Calculated properties

optB88-vdW//rev-vdW-DF2 run on reaction SiH3N(CH3)2* → SiH2N(CH3)2* + H* on Si-terminated NiSi2(111) precovered with 7.8 CO per nm², supercell area of 1.15 nm² (remark: the same calculation in rev-vdW-DF2 missed its lab check on clean surfaces' barriers; the layer has a lower arrangement that the search missed; the layer is metastable; any barrier to entering the layer is left out) finished: energy of the transition state relative to the gas-phase reactant = 0.02 eV
rev-vdW-DF2 run on reaction SiH3CH3* → SiH2CH3* + H* on Si-terminated IrSi(011) (axes b < a < c) precovered with 4.4 PF3 per nm², supercell area of 1.57 nm² (remark: this method missed its lab check on clean surfaces' barriers; any barrier to entering the layer is left out) finished: energy of the transition state relative to the gas-phase reactant = -0.08 eV
rev-vdW-DF2 run on the reaction Mo(C6H6)2* → Mo(cyclo[CCHCHCHCHCH])(C6H6)* + H* on Mo(321) precovered with 10.8 O per nm², 1.67 nm² cell (remark: this method missed its lab check on clean surfaces' barriers; any barrier to entering the layer is left out) finished: energy of the transition state relative to the gas-phase reactant = -0.73 eV
RPBE//rev-vdW-DF2 run on reaction Ru(EtCp)(dmpd)* → Ru(cyclo[C(CH2CH3)CCHCHCH])(dmpd)* + H* on Ru(10-15) precovered with 5.9 NH per nm², 1.69 nm² cell, dmpd: 2,4-dimethylpentadienyl (remark: the layer rearranges into a higher form than its reference, and a lower one may exist; the search may have missed a lower arrangement of the layer) finished: energy of the transition state relative to the gas-phase reactant = 2.45 eV
RPBE//rev-vdW-DF2 run on the reaction SiHCl3* → SiCl3* + H* on Co/Si-terminated CoSi(100) precovered with 1.9 (Cp) per nm², 1.56 nm² cell (remark: any barrier to entering the layer is left out) finished: energy of the transition state relative to the gas-phase reactant = 1.08 eV
optB88-vdW//rev-vdW-DF2 run on reaction IrCp(CO)2* → Ir(cyclo[CCHCHCHCH])(CO)2* + H* on Ir(111) precovered with 5.0 O per nm², supercell area of 1.61 nm² (remark: the same calculation in rev-vdW-DF2 missed its lab check on clean surfaces' barriers) finished: energy of the transition state relative to the gas-phase reactant = -2.07 eV, energy of the transition state less that on the clean surface, both relative to the gas = 0.58 eV
rev-vdW-DF2 run on reaction AlH(CH3)2* → Al(CH3)2* + H* on Al-terminated Al3Ti(110) precovered with 3.6 N(CH3)2 per nm², supercell area of 1.4 nm² (remark: this method missed its lab check on clean surfaces' barriers; the layer rearranges into a higher form than its reference, and a lower one may exist; any barrier to entering the layer is left out; only an estimate, as no saddle converged) finished: energy of the transition state relative to the gas-phase reactant = -1.14 eV
r2SCAN+rVV10//rev-vdW-DF2 run on HfSi(210) surface reaction SiBr2I2* → SiBrI2* + Br* (Si-terminated slab, cell edges b < c < a) (remark: the same calculation in rev-vdW-DF2 missed its lab check; it probably has a faster way to split) finished: energy of the transition state relative to the gas-phase reactant = -2.84 eV
r2SCAN+rVV10//rev-vdW-DF2 run on the reaction Ni(iPr-dad)2* → Ni(CH3CH(CH3)NCHCHNC(CH3)CH3)(iPr-dad)* + H* on Ni/Si-terminated NiSi(111) precovered with 3.9 CH3 per nm², 1.54 nm² cell, iPr-dad: 1,4-diisopropyl-1,4-diazabutadiene (remark: the same calculation in rev-vdW-DF2 missed its lab check on clean surfaces' barriers; any barrier to entering the layer is left out) finished: energy of the transition state relative to the gas-phase reactant = -0.73 eV
optB88-vdW//rev-vdW-DF2 run on the reaction Al(CH3CH(CH2)CH3)3* → Al(CH3CH(CH2)CH3)2* + CH3CH(CH2)CH3* on Al-terminated θ-CuAl2(001) precovered with 7.1 Cl per nm², 1.83 nm² cell (remark: the same calculation in rev-vdW-DF2 missed its lab check on clean surfaces' barriers; the surface itself rearranges; the layer rearranges into a higher form than its reference, and a lower one may exist; any barrier to entering the layer is left out) finished: energy of the transition state relative to the gas-phase reactant = -0.43 eV
RPBE//rev-vdW-DF2 run on AlCl3* → AlCl2* + Cl* on Al/Ni-terminated NiAl(110) with 3.0 Me-amd per nm², 1.64 nm² cell, Me-amd: N,N'-dimethylacetamidinate (remark: any barrier to entering the layer is left out) finished: energy of the transition state relative to the gas-phase reactant = 2.23 eV
r2SCAN+rVV10//rev-vdW-DF2 run on reaction CoCp(CO)2* → CoCp(CO)* + CO* on Si-terminated CoSi2(111) precovered with 6.1 Co per nm², supercell area of 1.49 nm² (remark: the same calculation in rev-vdW-DF2 missed its lab check on clean surfaces' barriers; may include the slab's own magnetism) finished: energy of the transition state relative to the gas-phase reactant = -2.91 eV, energy of the transition state less that on the clean surface, both relative to the gas = -2.24 eV
RPBE//rev-vdW-DF2 run on decomposition of CH3OH* into CH3O* and H* over Rh(111) with MeCp preadsorbed at 1.9 × 10¹⁴ cm⁻², supercell area of 1.57 nm² (remark: any barrier to entering the layer is left out) finished: energy of the transition state relative to the gas-phase reactant = 0.99 eV
r2SCAN+rVV10//rev-vdW-DF2 run on SiH3Cl* → SiH3* + Cl* step on Si-terminated t-WSi2(112) at a CO precoverage of 9.6 nm⁻², supercell area of 1.24 nm² (remark: the same calculation in rev-vdW-DF2 missed its lab check on clean surfaces' barriers; the layer has a lower arrangement that the search missed; the surface itself rearranges; counts from the reactant's rearranged layer; the top may be too high, as its layer is in a higher form than the reactant's; the search may have missed a lower arrangement of the layer; may include a further rebuilding of the surface; the layer is metastable) finished: energy of the transition state relative to the gas-phase reactant = 0.91 eV
rev-vdW-DF2 run on reaction SiH2I2* → SiH2I* + I* on Ru/Si-terminated CsCl-type RuSi(110) precovered with 12.3 F per nm², supercell area of 0.97 nm² (remark: this method missed its lab check on clean surfaces' barriers; the layer has a lower arrangement that the search missed; the surface itself rearranges; counts from the reactant's rearranged layer; the top may be too high, as its layer is in a higher form than the reactant's; may include a further rebuilding of the surface; only an estimate, as no saddle converged; further bonds break past the saddle) finished: energy of the transition state relative to the gas-phase reactant = 0.88 eV
RPBE//rev-vdW-DF2 run on the reaction Ti(N(CH3)2)2Cl2* → Ti(CH3NCH2)(N(CH3)2)Cl2* + H* on Al-terminated γ-TiAl(110) precovered with 5.8 C2H5 per nm², 1.37 nm² cell (remark: the surface itself rearranges; may include a further rebuilding of the surface) finished: energy of the transition state relative to the gas-phase reactant = 3.01 eV
optB88-vdW//rev-vdW-DF2 run on splitting of SiH3CH3* into CH3* and SiH3* on the silicon-terminated (10-12) face of NbSi2 already carrying 16.3 adsorbed fluorine atoms per square nanometer, supercell area of 1.53 nm² (remark: the same calculation in rev-vdW-DF2 missed its lab check on clean surfaces' barriers; the layer has a lower arrangement that the search missed; the surface itself rearranges; the layer rearranges into a higher form than its reference, and a lower one may exist; may include a further rebuilding of the surface; a lower path, on which other bonds change too, may exist) finished: energy of the transition state relative to the gas-phase reactant = 4.37 eV
RPBE//rev-vdW-DF2 run on SiHCl3* → SiCl3* + H* step on Si-terminated t-MoSi2(112) at a CO precoverage of 8.1 nm⁻², supercell area of 1.24 nm² (remark: the layer has a lower arrangement that the search missed; the surface itself rearranges; counts from the reactant's rearranged layer; the top may be too high, as its layer is in a higher form than the reactant's; may include a further rebuilding of the surface; any barrier to entering the layer is left out; only an estimate, as no saddle converged) finished: energy of the transition state relative to the gas-phase reactant = 0.95 eV
rev-vdW-DF2 run on the reaction Ti(CH3)Cl3* → Ti(CH2)Cl3* + H* on Si-terminated C54-TiSi2(111) precovered with 8.8 CH3 per nm², 1.36 nm² cell (remark: this method missed its lab check on clean surfaces' barriers; the surface itself rearranges; the layer rearranges into a higher form than its reference, and a lower one may exist; may include a further rebuilding of the surface) finished: energy of the transition state relative to the gas-phase reactant = 1.71 eV
RPBE//rev-vdW-DF2 run on reaction Al(N(CH3)2)3* → Al(N(CH3)2)2* + N(CH3)2* on Al/Sc-terminated Al3Sc(111) precovered with 7.9 Br per nm², supercell area of 2.03 nm² (remark: the surface itself rearranges; the layer rearranges into a higher form than its reference, and a lower one may exist; only an estimate, as no saddle converged) finished: energy of the transition state relative to the gas-phase reactant = 3.25 eV
r2SCAN+rVV10//rev-vdW-DF2 run on elementary step SiCl3OC(CH3)(CHC(CH3)(O))* → SiCl3* + acac* on Sc/Si-terminated ScSi(010), axis setting c < a < b, acac: acetylacetonate (remark: the same calculation in rev-vdW-DF2 missed its lab check; the path may rise further; it probably has a faster way to split; only an estimate, as no saddle converged) finished: energy of the transition state relative to the gas-phase reactant = -3.42 eV
r2SCAN+rVV10//rev-vdW-DF2 run on reaction RhF6* → RhF5* + F* on Si-terminated MnP-type RhSi(011) (axes b < a < c) precovered with 3.8 N(CH3)2 per nm², supercell area of 1.58 nm² (remark: the same calculation in rev-vdW-DF2 missed its lab check on clean surfaces' barriers; the layer rearranges into a higher form than its reference, and a lower one may exist; any barrier to entering the layer is left out) finished: energy of the transition state relative to the gas-phase reactant = -7.18 eV
RPBE//rev-vdW-DF2 run on the reaction SiH3N(CH3)2* → SiH2N(CH3)2* + H* on Ni-terminated δ-Ni2Si(100) (axes b < a < c) precovered with 2.9 PF3 per nm², 1.05 nm² cell (remark: the layer rearranges into a higher form than its reference, and a lower one may exist) finished: energy of the transition state relative to the gas-phase reactant = -0.39 eV, energy of the transition state less that on the clean surface, both relative to the gas = 0.68 eV
RPBE//rev-vdW-DF2 run on TaCl5* dissociation into TaCl4* and Cl* on Si-terminated TaSi2(10-12) with 17.7 preadsorbed Ta atoms per nm², supercell area of 1.53 nm² (remark: the layer has a lower arrangement that the search missed; the surface itself rearranges) finished: energy of the transition state relative to the gas-phase reactant = -3.77 eV, energy of the transition state less that on the clean surface, both relative to the gas = -3.95 eV
optB88-vdW//rev-vdW-DF2 run on the reaction SiH2I2* → SiHI2* + H* on Si-terminated Mo3Si(110) precovered with 17.0 O per nm², 1.35 nm² cell (remark: the same calculation in rev-vdW-DF2 missed its lab check on clean surfaces' barriers; the layer has a lower arrangement that the search missed; the barrier may be too high, as the path starts above the reactants' lowest state; the saddle has no imaginary mode on a rigid slab; the surface itself rearranges; counts from the reactant's rearranged layer; the top may be too high, as its layer is in a higher form than the reactant's; the search may have missed a lower arrangement of the layer; may include a further rebuilding of the surface; any barrier to entering the layer is left out; the saddle is mainly another motion than the bond's breaking) finished: energy of the transition state relative to the gas-phase reactant = -0.10 eV
RPBE//rev-vdW-DF2 run on reaction Ru(acac)2(CO)2* → Ru(acac)(CO)2* + acac* on Al-terminated RuAl(100) precovered with 4.3 C2H5 per nm², 1.61 nm² cell, acac: acetylacetonate (remark: any barrier to entering the layer is left out; only an estimate, as no saddle converged; the top lies below the separated reactants or products) finished: energy of the transition state relative to the gas-phase reactant = 1.56 eV
RPBE//rev-vdW-DF2 run on cyclo[CH(CH3)CH2CH2CH2CH2]* → cyclo[C(CH3)CH2CH2CH2CH2]* + H* on Hf/N-terminated HfN(100) finished: energy of the transition state relative to the gas-phase reactant = 2.26 eV